Simulation summary

The reaction SnH4(g) + H* → SnH3* + H2(g) (exchange with a surface group; the two bonds swap partners) at a surface Ge atom on H-passivated Ge(110) (1.36 nm² surface cell) was studied in HSE06-D3(BJ)//r²SCAN+rVV10 (remark: not checked against measurements; other bonds change too; the product isn't quite the equation's), where its E(separated products) − E(separated reactants) equals 0.21 eV, its E_rxn with the gaseous product still adsorbed, relative to the separated reactants equals 0.15 eV and its desorption energy of the volatile product equals 0.06 eV.
the surface reaction Al(N(CH₃)₂)(CH₃)₂(ads) → Al(CH₃)₂(ads) + N(CH₃)₂(ads) on the Al termination of Al₃Ti(110) was studied in RPBE//rev-vdW-DF2 (remark: this method puts whole depositions too far uphill), where its reaction energy with each species adsorbed separately equals -0.11 eV.
The reaction B-O + HF → B-F + H-O of one molecule with one B-O bond in BPSG dielectric containing three boron and two phosphorus atoms per 14 silicon atoms (represented by Si₂₈B₆P₄O₇₅) (attack on B in one BO3 unit, breaking a representative 1.35 Å bond to the O that bridges 1 B and 1 Si at 142°) was studied in rev-vdW-DF2 on r²SCAN+rVV10 geometries (remark: the same calculation in r2SCAN+rVV10 missed its lab check on reaction energies; the glass is a bond-switching model), where its reaction energy ΔE referenced to the isolated molecule and the bare glass, negative if favorable equals -0.32 eV.
Within r²SCAN+rVV10, the reaction Cl* + H* → HCl(g) (recombinative desorption) at neighbouring atoms of two dimers in one row (Si-Cl and Si-H) on H-precovered Si(001)-(2×1), reaction site excepted, with one Sn atom as the nearest non-bonded top-layer neighbour of like type (2.36 nm² surface cell) (remark: not checked against measurements) is found to have a reaction energy to the separated products of 3.18 eV.
Within r²SCAN+rVV10//rev-vdW-DF2, the reaction Ru(dmbd)(CO)3* → Ru(CO)3* + dmbd* on Ru(0001) (dmbd: 2,3-dimethylbutadiene) (remark: this method puts whole depositions too far uphill; a ligand is bound by another atom than usual) is found to have a reaction energy with each species adsorbed separately of -0.63 eV.
the elementary step SiIN(C(CH₃)(NCH₃))(CH₃)* → SiN(C(CH₃)(NCH₃))(CH₃)* + I* on CsCl-structured RuSi(110) with mixed Ru/Si termination was studied in rev-vdW-DF2 (remark: not checked against measurements), where its reaction energy with each species adsorbed separately equals 0.11 eV.
the reaction HCOOH* → CHOH* + O* on Mo(111) was studied in RPBE//rev-vdW-DF2 (remark: not checked against measurements), where its reaction energy with each species adsorbed separately equals -0.29 eV.
the reaction Me-amd* + O* → CH3NC(CH3)NCH2* + OH* on Ni(111) (Me-amd: N,N'-dimethylacetamidinate) was studied in rev-vdW-DF2 (remark: not checked against measurements), where its reaction energy with each species adsorbed separately equals 0.03 eV.
Within optB88-vdW//rev-vdW-DF2, the reaction Ti(Cp)* → Ti* + (Cp)* on Al-terminated γ-TiAl(110) (remark: this method puts whole depositions too far uphill) is found to have a reaction energy with each species adsorbed separately of 2.08 eV.
Within r²SCAN+rVV10//rev-vdW-DF2, the reaction Pt(cyclo[CH2CH2CHCHCH2CHCHCH])* → Pt* + cyclo[CH2CH2CHCHCH2CHCHCH]* on Si-terminated PtSi(011) (axes b < a < c) (remark: this method puts whole depositions too far uphill; the surface itself rearranges) is found to have a reaction energy with each species adsorbed separately of 0.76 eV.
the reaction Sc(CH3)Cp2* → ScCp2* + CH3* on Al/Sc-terminated Al3Sc(111) was studied in r²SCAN+rVV10//rev-vdW-DF2 (remark: this method puts whole depositions too far uphill), where its reaction energy with each species adsorbed separately equals -0.26 eV.
the dissociation of adsorbed SiHBr into adsorbed SiH and Br on W(110) was studied in rev-vdW-DF2 (remark: not checked against measurements), where its reaction energy with each species adsorbed separately equals -1.03 eV.
The reaction OH* + benzotriazole → C6H4N3* + H2O on amorphous SiO2 with 4.1 OH per nm² (1.45 nm² cell) was studied in ωB97M-V//r²SCAN+rVV10 (remark: not checked against measurements; one patch of a glass that a learned potential made; the slab has a lower form), where its reaction energy to the adsorbed products, relative to the separated reactants equals -0.37 eV, its E(separated products) − E(separated reactants) equals 0.19 eV and its ΔE_des (gaseous product) equals 0.56 eV.
The reaction SiMe2(NMe2)2 → SiC6H18N2(H)* (in which the surface's O-H bond parts, with what it took from the surface in brackets; SiMe2(NMe2)2 = bis(dimethylamino)dimethylsilane) on amorphous MoO₃ surface bearing 4.1 OH groups per square nanometer, a model of the native oxide on Mo metal (1.46 nm² supercell) was studied in rev-vdW-DF2//r²SCAN+rVV10 (remark: not checked against measurements; one patch of a glass that a learned potential made), where its reaction energy to the adsorbed products, relative to the separated reactants equals -1.62 eV.
Within rev-vdW-DF2//r²SCAN+rVV10, the reaction N-H* + RuO4 → N-RuO3(OH)* on β-Si₃N₄(0001) with 6.0 OH/nm² and 6.0 NH/nm² (1.50 nm² supercell) (remark: not checked against measurements; the slab has a lower form) is found to have a reaction energy to the adsorbed products, relative to the separated reactants of 1.40 eV.
the surface reaction RhO(chd)(ads) → RhO(ads) + chd(ads) on Rh(111) (chd: 1,3-cyclohexadiene) was studied in optB88-vdW//rev-vdW-DF2 (remark: this method puts whole depositions too far uphill), where its reaction energy with each species adsorbed separately equals 0.30 eV.
Within rev-vdW-DF2//r²SCAN+rVV10, the reaction MoF6 → MoF5* + F* at a full inhibitor layer of acetic acid (bound by AcOH → C2H3O2* + ½ H2; 5.6 per nm²) on bare TiN(100) (1.78 nm² cell) (remark: not checked against measurements; other bonds change too; the inhibitors move aside, over an unknown barrier) is found to have a reaction energy to the adsorbed products, relative to the separated reactants of -1.26 eV.
Within HSE06-D3(BJ)//r²SCAN+rVV10 with a CCSD(T) cluster correction, the etch step (*Si)2(*SiF)SiF + H(g) → (*Si)(*SiF)SiHF + *Si• (H• breaking the Si-Si back bond) on Si(100) 2×1 with both atoms of every dimer bearing one F (1.18 nm² surface cell) (remark: not checked against measurements) is found to have an energy of the product relative to the separated reactants of -1.02 eV.
the reaction SiF2N(CH3)2* → SiFN(CH3)2* + F* on Ni-terminated δ-Ni2Si(100) (axes b < a < c) was studied in rev-vdW-DF2 (remark: not checked against measurements), where its reaction energy with each species adsorbed separately equals 0.67 eV.
The reaction [C4H9S]* + HfCl4 → Cl* + [C4H9S]HfCl3 at a full inhibitor layer of butanethiol (bound by BuSH + OH* → C4H9S* + H2O; 2.7 per nm²) on a-TiO₂ with a surface OH coverage of 4.1 per nm² (1.46 nm² supercell) was studied in optB88-vdW//r²SCAN+rVV10 (remark: not checked against measurements; in the adsorbed product the ligand only bridges to the surface; one patch of a glass that a learned potential made), where its reaction energy to the adsorbed products, relative to the separated reactants equals -1.37 eV.
Within r²SCAN+rVV10, the reaction Hacac → acac* + H* (by O-H scission; Hacac = acetylacetone (enol)) on bare Co(0001) surface (0.84 nm² supercell) (remark: not checked against measurements) is found to have a reaction energy to the adsorbed products, relative to the separated reactants of -2.25 eV.
The ligand transfer F* + GaCl3 → Cl* + GaFCl2, which hands Cl to a top Zr atom (originally bonded to 5 F and 3 O) on fluorinated monoclinic ZrO2(-111), with 18.0 F per nm² (1.33 nm² cell) was studied in rev-vdW-DF2//r²SCAN+rVV10 (remark: not checked against measurements; other bonds change too; the starting site has a lower form; the surface is metastable, as it has a lower form), where its energy of reaction between the separated reactants and the separated products equals 0.74 eV, its energy change from the separated reactants to the products as adsorbed, desorption not included equals -0.23 eV and its energy to desorb the gaseous product equals 0.97 eV.
The reaction Al-O + H2O → Al-OH + H-O of one molecule with one Al-O bond in Al₃O₃N in the amorphous state (one representative scissile bond of 1.79 Å making angles of 89° and 131° at O, first shells: 2 O and 2 N around the attacked Al, 3 Al around the leaving O) was studied in rev-vdW-DF2 on r²SCAN+rVV10 geometries (remark: the same calculation in r2SCAN+rVV10 missed its lab check on reaction energies; a learned potential made the glass; other bonds change too; the search is unsure in glasses with a metal; the attacked bond doesn't fully break), where its reaction energy ΔE referenced to the isolated molecule and the bare glass, negative if favorable equals 1.06 eV.
Within r²SCAN+rVV10//rev-vdW-DF2, the process Mo(NH₃)F₂(a) → Mo(NH₂)(HF)F(a) on a β-Mo₂N(001) slab terminated by Mo/N (remark: this method puts whole depositions too far uphill) is found to have a reaction energy with each species adsorbed separately of 1.01 eV.
Within HSE06-D3(BJ)//r²SCAN+rVV10, the reaction HfCl4 → HfCl3* + Cl* at a full inhibitor layer of butylphosphonic acid (bound by BuPO3H2 + OH* → PC4H10O3* + H2O; 3.3 per nm²) on a-HfO₂ with a surface OH coverage of 6.7 per nm² (1.19 nm² supercell) (remark: not checked against measurements; one patch of a glass that a learned potential made) is found to have a reaction energy to the adsorbed products, relative to the separated reactants of -1.47 eV.
Within r²SCAN+rVV10, the reaction Si-H + H2 → Si-H + H2 of one molecule with one Si-H bond in a-SiC:H with 42 at.% H (modeled as Si₄₀C₄₄H₆₀) (at one typical bond of length 1.48 Å, where the Si under attack is bound to H at 1.48 Å and three C at 1.85, 1.87 and 1.89 Å, and the departing H to 1 Si) (remark: this method missed its lab check on reaction energies; the glass is a bond-switching model; an exchange, so it measures only a rearrangement of the glass) is found to have a reaction energy (relative to the gas-phase molecule and pristine glass, by-product in the gas phase, negative if exothermic) of 0.00 eV.
Within r²SCAN+rVV10, the ligand transfer F* + HCl → Cl* + HF, which hands Cl to a top Ga atom (originally bonded to 5 F) on fivefold-coordinated site on GaF₃(011̄2) (2.01 nm² surface cell) (remark: not checked against measurements; the ligand ends on another atom) is found to have an energy of reaction between the separated reactants and the separated products of -0.21 eV.
the reaction Ni(CH3CH(CH3)NCHCNCH(CH3)CH3)* → Ni* + CH3CH(CH3)NCHCNCH(CH3)CH3* on Si-terminated NiSi2(111) was studied in rev-vdW-DF2 (remark: this method puts whole depositions too far uphill), where its reaction energy with each species adsorbed separately equals -0.27 eV.
the reaction CH2CHC* → CH2* + CHC* on Co/Si-terminated CoSi(100) precovered with 9.4 SiCl per nm² (1.17 nm² cell) was studied in rev-vdW-DF2 (remark: not checked against measurements; the layer rearranges into a higher form than its reference, and a lower one may exist), where its reaction energy with each species adsorbed separately equals -0.05 eV.
Within optB88-vdW//rev-vdW-DF2, the loss of one CH₃CH(CH₂)CH₃ ligand from Ta(CH₃CH(CH₂)CH₃)Cl₄* to form TaCl₄* and CH₃CH(CH₂)CH₃* on aluminum-terminated Al₃Ta(110) (remark: this method puts whole depositions too far uphill; the program warned about an electronic state) is found to have a reaction energy with each species adsorbed separately of -1.00 eV.
the reaction SiF2CH3* → SiFCH3* + F* on Si-terminated tetragonal MoSi2(112) was studied in RPBE//rev-vdW-DF2 (remark: not checked against measurements), where its reaction energy with each species adsorbed separately equals 0.10 eV.
Within HSE06-D3(BJ)//r²SCAN+rVV10, the ligand transfer F* + SiCl3(CH3) → Cl* + SiFCl2(CH3), which hands Cl to a top Al atom (originally bonded to 3 O and 3 F) on F-terminated α-Al₂O₃(0001) (15.3 F/nm²) (1.37 nm² surface cell) (remark: not checked against measurements; a surface atom is also pulled from its site; the product has a lower form) is found to have an energy of reaction between the separated reactants and the separated products of 2.28 eV and an energy to desorb the gaseous product of 0.66 eV.